DFT results

[PBEsol] Cd3MgS2Se2 (space group R3m, rhombohedral), neutral vacancy on the magnesium sublattice (VMg), 32 atoms per supercell, pure elements as reference: formation energy E_f = 5.28 eV
[HISS] ScAu2Zn2Ga (space group P-3m1): DOS within ~0.2 eV of E_F = 0.274 states/eV per atom
[HSE12] Al2Ni2Si2TaTi (space group Pmm2, orthorhombic): calculated energy band gap = 0.00 eV
[optB86b-vdW] SrMgPdGe2 (space group I-4m2), (100) surface, 8.6 Å film: calculated energy band gap = 0.00 eV
[r²SCAN] OS5W2 (space group C2/m, monoclinic): calculated energy band gap = 0.00 eV
[r2SCAN+rVV10] chalcostibite copper antimony disulfide (space group Pnma, orthorhombic), vanadium atom occupying a copper lattice site, on 1 of 8 sublattice sites: calculated HOMO-LUMO gap = 0.000 eV
[HSE06] Ba2O6PdY (space group Fm-3m, cubic), neutral barium self-interstitial (Ba_i), 40 atoms per supercell, pure elements as reference (remark: doubtful: it includes the strain energy of another functional's geometry): formation energy E_f = 0.71 eV
[PBEsol] As2Ga3InP2 (space group Cm, monoclinic): calculated E_g^dir = 0.672 eV
[r²SCAN] Ag2Na2Se4Th (space group C2/m, monoclinic): calculated E_g^dir = 1.563 eV
[r²SCAN] AuMg3Pd2Y3 (space group P-62m, hexagonal), (10-10) face, 12.9-Å-thick slab: nearest-neighbor distance averaged over all atoms = 2.819 angstrom, z_max − z_min of the slab's atomic positions = 11.48 angstrom, shortest nearest-neighbor distance = 2.710 angstrom
[TASK] tungsten digermanide (space group I4/mmm, tetragonal), (101) face, 9.2-Å-thick slab: DOS within ~0.2 eV of E_F = 0.361 states/eV per atom
[BLYP] copper(II) orthovanadate (space group P21/c, monoclinic), lithium atom occupying a copper lattice site (Li_Cu) (site 2 of 2), on 1 of 6 sublattice sites (remark: not the ground state): net spin magnetic moment per cell = 4 μ_B, maximum spin magnetic moment on a single atom = 0.533 μ_B
[r²SCAN] Ag2In2SeTe3 (space group C2): harmonic average of the effective mass of holes over crystal directions = 0.150 m_e, Hill-averaged shear modulus G_H = 14.16 GPa, E_VRH = 38.32 GPa, isotropic Poisson ratio (VRH) = 0.353, longitudinal wave speed c_L in a polycrystal = 3.280 km/s, shear sound speed (polycrystalline) = 1.563 km/s
[SevenNet-l3i5+D3(BJ) (machine-learned potential)] AgHg3BiO6 (space group R-3c) (remark: doubtful: the cell is unstable against strain in DFT): Hill-averaged shear modulus G_H = 19.44 GPa, E_VRH = 52.37 GPa, elastic tensor component C11 = 82.67 GPa, elastic tensor component C12 = 45.29 GPa, elastic tensor component C13 = 42.17 GPa, elastic tensor component C33 = 89.23 GPa
[rev-vdW-DF2] AlAs6Ga2In3 (space group Pm, monoclinic), neutral gallium self-interstitial (Ga_i), cell size N_atoms = 24: calculated HOMO-LUMO gap = 0.000 eV
[PET-OMAD-S (machine-learned potential)] BrCl3GeRb2 (space group Fmm2, orthorhombic): cell volume per atom = 31.8 A^3/atom